First-principles data

crystal	system	theory	remark	result
alpha-cristobalite SiO2 (101) surface carrying 4.9 × 10¹⁴ single silanols/cm²	band of the Si-O stretch of OH bonded to Si (mixed with the motion of the slab's own bonds; bend of OH bonded to Si; 2 modes per cell) at the reacting site before the step O-SiMe3* + InMe3 → O-InMe2* + SiMe4 (earlier: SiMe3(NMe2) binds at O-H and loses NMe2 as HNMe2), cell covering 1.6 square nanometres	r2SCAN+rVV10	such values missed their lab check in r2SCAN+rVV10	intensity-weighted mean harmonic frequency 971 1/cm; harmonic wavenumber after deuteration (H → D) 939 1/cm
c-boron nitride	N self-interstitial, charge +1, D2d symmetry, local vibrational mode: the only one, mainly a stretch of N-N	HSE06 at r2SCAN's lattice	-	harmonic vibrational wavenumber 1729 1/cm
β-Si3N4(0001) with 6.0 NH2 and 6.0 NH per nm²	band of the bend of NH bonded to two Si (mixed with the rock of BH2 bonded to B and N; the 3rd highest in wavenumber of 3 such; one mode per cell) at the reacting site after the step N-H* + B2H6 → N-B2H5* + H2, 1.5 nm² cell	GGA-PBEsol	such values missed their lab check in r2SCAN+rVV10; the product may have lower forms	ω_harm 792 1/cm
AlN(10-10) slab with a single H adsorbed on every top-layer N and a single OH on every top-layer Al	band of the Al-O stretch of OH bonded to Al and Hf (one mode per cell) at the reacting site after the step O-H* + HfCl4 → O-HfCl3* + HCl, cell covering 0.9 square nanometres	HSE06-D3(BJ)	the product may have lower forms	ω_harm 721 1/cm
hydroxylated monoclinic HfO2(-111), with 2.3 terminal OH and 2.3 bridging OH per nm²	band of the skeletal bend at C bonded to three C and Ru (2 modes per cell) at the reacting site after the step O-H* + Ru(EtCp)(dmpd) → O-Ru(EtCp)* + Hdmpd (dmpd = 2,4-dimethylpentadienyl), 1.3 nm² cell	r2SCAN+rVV10	such values missed their lab check in r2SCAN+rVV10; the product may have lower forms	intensity-weighted mean harmonic frequency 621 1/cm; harmonic wavenumber after deuteration (H → D) 553 1/cm
clean Ru(0001) surface	band of the antisymmetric deformation of CH3 bonded to two Ru (the lower in wavenumber of 2 such; one mode per cell) at the reacting site after the step AlMe3 → AlMe2* + Me*, cell covering 1.0 square nanometres	rev-vdW-DF2	such values missed their lab check in r2SCAN+rVV10; the product may have lower forms	ω_harm 1225 1/cm
wurtzite zinc monoxide	S substituting for O paired with a Zn-site vacancy, charge -2, Cs symmetry, local vibrational mode: the 3rd highest of 4 found about its light atoms, mainly a stretch of Zn-S, in a phonon gap	r²SCAN	its lab check passed, but had no case like this	harmonic vibrational wavenumber 320 1/cm; vibrational frequency in the harmonic approximation with the defect's sulfur-32 replaced by sulfur-34 317 1/cm
zinc-blende aluminium arsenide	Al-site vacancy paired with an interstitial H atom, charge 0, C3v symmetry, local vibrational mode: the highest of 2, mainly a stretch of As-H	r²SCAN	the ground state's spin is unsure	harmonic vibrational wavenumber 2218 1/cm; harmonic frequency calculated in the 64-atom host supercell with one k-point 2183 1/cm; harmonic vibrational frequency of the deuterated defect (H → D) 1579 1/cm